Ti3CN2 (I4/mmm, tetragonal), point defect Vac_N⁰, 30-atom cell, from the pure elements by r2SCAN => defect formation enthalpy ΔH_f 3.1 eV
cubic Cs3AlF6, point defect Vac_Al⁰, 40-atom cell, from the pure elements by PET-OMat-S (machine-learned potential) => defect formation enthalpy ΔH_f 16.3 eV
MgZnO2 (P3m1, trigonal), point defect Zn_Mg⁰ (site 2 of 2), 32-atom cell, from the pure elements by SevenNet-l3i5 (machine-learned potential) => defect formation enthalpy ΔH_f 2.4 eV
Si2CGe (R3m, rhombohedral), point defect Ge_C⁰, under +0.5% of biaxial strain in the (0001) plane (on the ordered crystal's own axes), 28-atom cell, from the pure elements by PBE => defect formation enthalpy ΔH_f -0.7 eV
HfTi2N3 (P2/m), neutral N vacancy (site 2 of 4), 24-atom cell, from the pure elements by PBE (remark: doubtful) => defect formation enthalpy ΔH_f 2.9 eV
VWSi2C4 (P3m1, trigonal), point defect Va_C⁰ (next to 3 Si and 1 V), 32-atom cell, from the pure elements by WC (remark: doubtful: it includes the strain energy of another functional's geometry) => defect formation enthalpy ΔH_f 1.9 eV
In2GaAl2P5 (Cm), neutral In-on-Al antisite (site 1 of 2), 30-atom cell, from the pure elements by LAK (remark: doubtful: it includes the strain energy of another functional's geometry) => defect formation enthalpy ΔH_f 0.6 eV
GaAlBAs3 (P3m1), neutral Ga vacancy, 24-atom cell, from the pure elements by SCAN (remark: doubtful: it includes the strain energy of another functional's geometry) => defect formation enthalpy ΔH_f 3.0 eV
Ni2AsSb (P-6m2, hexagonal), point defect Vac_As⁰, 32-atom cell, from the pure elements by PET-OMat-S (machine-learned potential) => defect formation enthalpy ΔH_f 1.4 eV
Sn2Si3C4Ge (Cm, monoclinic), point defect Ge_Sn⁰ (next to 3 C and 1 Ge), 30-atom cell, from the pure elements by AM05 (remark: doubtful: it includes the strain energy of another functional's geometry) => defect formation enthalpy ΔH_f -0.4 eV
Mo4Se3S5 (Cm, monoclinic), point defect Vac_Mo⁰ (site 1 of 4), 24-atom cell, from the pure elements by PBE+D3(BJ) => defect formation enthalpy ΔH_f 5.6 eV
Ni3N (P6322), neutral N interstitial, 24-atom cell, Ni-rich by MACE-MPA-0 (machine-learned potential) => defect formation enthalpy ΔH_f 2.7 eV
Li8SeS3 (Pm-3m, cubic), point defect Li_Se⁰, 48-atom cell, from the pure elements by PBE+D3(BJ) (remark: doubtful: it includes the strain energy of another functional's geometry) => defect formation enthalpy ΔH_f 6.6 eV
Ga4As3P (P-43m, cubic), point defect Vac_As⁰, 32-atom cell, from the pure elements by rSCAN (remark: doubtful: it includes the strain energy of another functional's geometry) => defect formation enthalpy ΔH_f 3.8 eV
SrZrNi4P4 (C2/m, monoclinic), point defect Vac_P⁰ (site 1 of 2), 30-atom cell, from the pure elements by PBEsol => defect formation enthalpy ΔH_f 2.6 eV
ThSc3As4 (Pm-3m), neutral Sc-on-Th antisite, 32-atom cell, from the pure elements by r²SCAN+rVV10 => defect formation enthalpy ΔH_f -0.9 eV